Computed values

laitakarite (Bi4Se3) by r²SCAN+rVV10 => elongation of the Wulff shape 1, equilibrium crystal shape (ECS) flatness 2.21, area fraction of the dominant facet family in the Wulff shape 45 %, average surface energy of the equilibrium crystal shape 0.36 J/m^2, formation energy E_f of 5 nm NPs -0.209 eV/atom, Wulff shape sphericity Ψ 0.84
V17Si40 in C222 by r2SCAN => elongation of the Wulff shape 1.01, equilibrium crystal shape (ECS) flatness 3.64, area fraction of the dominant facet family in the Wulff shape 66 %, average surface energy of the equilibrium crystal shape 1.02 J/m^2
OsSbO4 in C2/c by r2SCAN => elongation of the Wulff shape 1.13, area fraction of the dominant facet family in the Wulff shape 36 %, Wulff shape sphericity Ψ 0.88
CaY2O2 in I4/mmm by r²SCAN+rVV10 => elongation of the Wulff shape 1, equilibrium crystal shape (ECS) flatness 1.22, average surface energy of the equilibrium crystal shape 0.80 J/m^2, formation energy E_f of 5 nm NPs -2.360 eV/atom
Zr10Pb3B16 in P3m1 by r2SCAN => elongation of the Wulff shape 1, area fraction of the dominant facet family in the Wulff shape 87 %, average surface energy of the equilibrium crystal shape 0.48 J/m^2
Sc39N34 in P-3m1 by r2SCAN => elongation of the Wulff shape 1, equilibrium crystal shape (ECS) flatness 1.63, average surface energy of the equilibrium crystal shape 2.08 J/m^2, formation energy E_f of 5 nm NPs -1.792 eV/atom
Cs2HgSnS4 in Pbca by r²SCAN+rVV10 => elongation of the Wulff shape 1.01, equilibrium crystal shape (ECS) flatness 1.08, area fraction of the dominant facet family in the Wulff shape 33 %, average surface energy of the equilibrium crystal shape 0.21 J/m^2, formation energy E_f of 5 nm NPs -0.816 eV/atom
alpha-ZrSi in Pnma by r2SCAN => elongation of the Wulff shape 1.13, equilibrium crystal shape (ECS) flatness 1.05, area fraction of the dominant facet family in the Wulff shape 35 %, average surface energy of the equilibrium crystal shape 1.77 J/m^2, formation energy E_f of 5 nm NPs -0.726 eV/atom, Wulff shape sphericity Ψ 0.92
Cs2Sb3As3Te in P21/c by r²SCAN+rVV10 => elongation of the Wulff shape 1.12, equilibrium crystal shape (ECS) flatness 1.01, area fraction of the dominant facet family in the Wulff shape 24 %, Wulff shape sphericity Ψ 0.95
CsRbNi12In14 in P-3m1 by r²SCAN+rVV10 => elongation of the Wulff shape 1, equilibrium crystal shape (ECS) flatness 9.72, area fraction of the dominant facet family in the Wulff shape 84 %, average surface energy of the equilibrium crystal shape 0.29 J/m^2, Wulff shape sphericity Ψ 0.44
Ba2OsO6 in P-3m1 by r2SCAN => elongation of the Wulff shape 1, equilibrium crystal shape (ECS) flatness 1.4, area fraction of the dominant facet family in the Wulff shape 49 %, average surface energy of the equilibrium crystal shape 0.55 J/m^2, formation energy E_f of 5 nm NPs -2.058 eV/atom, Wulff shape sphericity Ψ 0.90
Cs3RbLi3Te3 in P4/nmm by r²SCAN+rVV10 => elongation of the Wulff shape 1, equilibrium crystal shape (ECS) flatness 3.14, area fraction of the dominant facet family in the Wulff shape 62 %, average surface energy of the equilibrium crystal shape 0.17 J/m^2, formation energy E_f of 5 nm NPs -1.048 eV/atom, Wulff shape sphericity Ψ 0.73
Ca10Bi4O3 in I4/mmm by r²SCAN+rVV10 => elongation of the Wulff shape 1, equilibrium crystal shape (ECS) flatness 1.67, area fraction of the dominant facet family in the Wulff shape 46 %, average surface energy of the equilibrium crystal shape 0.45 J/m^2, formation energy E_f of 5 nm NPs -1.653 eV/atom, Wulff shape sphericity Ψ 0.84
K2Ti2O5 in C2/m by r2SCAN => elongation of the Wulff shape 1.48, equilibrium crystal shape (ECS) flatness 1.35, area fraction of the dominant facet family in the Wulff shape 37 %, average surface energy of the equilibrium crystal shape 0.54 J/m^2, formation energy E_f of 5 nm NPs -2.841 eV/atom, Wulff shape sphericity Ψ 0.86
L10 NiCu by r2SCAN => elongation of the Wulff shape 1, equilibrium crystal shape (ECS) flatness 1.01, average surface energy of the equilibrium crystal shape 1.91 J/m^2, formation energy E_f of 5 nm NPs 0.248 eV/atom, Wulff shape sphericity Ψ 0.93
Ti4MoB2HTe in C2/m by r2SCAN => elongation of the Wulff shape 1.04, equilibrium crystal shape (ECS) flatness 1.41, area fraction of the dominant facet family in the Wulff shape 38 %, average surface energy of the equilibrium crystal shape 1.77 J/m^2, formation energy E_f of 5 nm NPs -0.437 eV/atom, area fraction of {001} facets in the Wulff shape 38 %
Cd2Ti4N3 in R-3m by r2SCAN => elongation of the Wulff shape 1, equilibrium crystal shape (ECS) flatness 1.64, area fraction of the dominant facet family in the Wulff shape 40 %, average surface energy of the equilibrium crystal shape 1.18 J/m^2, formation energy E_f of 5 nm NPs -1.237 eV/atom, Wulff shape sphericity Ψ 0.82
molybdenite (MoS2) in P63/mmc by r²SCAN+D4 => elongation of the Wulff shape 1, equilibrium crystal shape (ECS) flatness 8.75, area fraction of the dominant facet family in the Wulff shape 73 %, average surface energy of the equilibrium crystal shape 0.42 J/m^2
RbNaLi6Si8O20 in C2/m by r²SCAN+rVV10 => elongation of the Wulff shape 1.18, area fraction of the dominant facet family in the Wulff shape 65 %, Wulff shape sphericity Ψ 0.68
Hf3TiN2 in Amm2 by r2SCAN => elongation of the Wulff shape 1.03, equilibrium crystal shape (ECS) flatness 1.02, area fraction of the dominant facet family in the Wulff shape 27 %, average surface energy of the equilibrium crystal shape 2.24 J/m^2, formation energy E_f of 5 nm NPs -1.093 eV/atom, Wulff shape sphericity Ψ 0.94
CsAgHg2Si2Te6 in P-1 by r²SCAN+rVV10 (remark: with most of the surface rearranged) => elongation of the Wulff shape 1.15, area fraction of the dominant facet family in the Wulff shape 26 %, average surface energy of the equilibrium crystal shape 0.28 J/m^2, formation energy E_f of 5 nm NPs -0.218 eV/atom, Wulff shape sphericity Ψ 0.89
RbTa7Mo2N10 in Amm2 by r²SCAN+rVV10 => elongation of the Wulff shape 1.14, equilibrium crystal shape (ECS) flatness 19.13, area fraction of the dominant facet family in the Wulff shape 92 %, average surface energy of the equilibrium crystal shape 0.33 J/m^2, Wulff shape sphericity Ψ 0.29
BaPt3P2 in C2/m by r2SCAN => elongation of the Wulff shape 1.21, equilibrium crystal shape (ECS) flatness 1.01, area fraction of the dominant facet family in the Wulff shape 39 %, average surface energy of the equilibrium crystal shape 0.82 J/m^2, formation energy E_f of 5 nm NPs -0.812 eV/atom, Wulff shape sphericity Ψ 0.93
Ti5Si3 in P63/mcm by r2SCAN => elongation of the Wulff shape 1, equilibrium crystal shape (ECS) flatness 1.15, area fraction of the dominant facet family in the Wulff shape 33 %, average surface energy of the equilibrium crystal shape 2.27 J/m^2, formation energy E_f of 5 nm NPs -0.533 eV/atom, Wulff shape sphericity Ψ 0.97
MnSiO3 in C2/c by r²SCAN+U => elongation of the Wulff shape 1.26, equilibrium crystal shape (ECS) flatness 1.21, area fraction of the dominant facet family in the Wulff shape 52 %, average surface energy of the equilibrium crystal shape 0.97 J/m^2, formation energy E_f of 5 nm NPs -2.610 eV/atom, Wulff shape sphericity Ψ 0.88
Hf2TiC2 in C2/m by r2SCAN => elongation of the Wulff shape 1.09, equilibrium crystal shape (ECS) flatness 1.02, area fraction of the dominant facet family in the Wulff shape 35 %, average surface energy of the equilibrium crystal shape 2.01 J/m^2, formation energy E_f of 5 nm NPs -0.620 eV/atom, Wulff shape sphericity Ψ 0.84
Ti2CN in Fd-3m by r2SCAN => elongation of the Wulff shape 1, equilibrium crystal shape (ECS) flatness 1, area fraction of the dominant facet family in the Wulff shape 100 %, average surface energy of the equilibrium crystal shape 1.60 J/m^2, formation energy E_f of 5 nm NPs -1.353 eV/atom
MgZr6O12 in R-3 by r2SCAN => elongation of the Wulff shape 1.03, equilibrium crystal shape (ECS) flatness 1, average surface energy of the equilibrium crystal shape 1.12 J/m^2, formation energy E_f of 5 nm NPs -3.399 eV/atom
β-As2Te3 by r²SCAN+D4 => elongation of the Wulff shape 1, equilibrium crystal shape (ECS) flatness 1.59, area fraction of the dominant facet family in the Wulff shape 32 %, average surface energy of the equilibrium crystal shape 0.22 J/m^2, formation energy E_f of 5 nm NPs 0.067 eV/atom, Wulff shape sphericity Ψ 0.91
Y6N5 in C2/m by r²SCAN+rVV10 => elongation of the Wulff shape 1, equilibrium crystal shape (ECS) flatness 1.01, area fraction of the dominant facet family in the Wulff shape 63 %, average surface energy of the equilibrium crystal shape 1.31 J/m^2, formation energy E_f of 5 nm NPs -1.649 eV/atom, Wulff shape sphericity Ψ 0.82
ScHf4N4 in I4/m by r2SCAN => elongation of the Wulff shape 1, equilibrium crystal shape (ECS) flatness 1.01, area fraction of the dominant facet family in the Wulff shape 59 %, average surface energy of the equilibrium crystal shape 1.70 J/m^2, formation energy E_f of 5 nm NPs -1.556 eV/atom, Wulff shape sphericity Ψ 0.83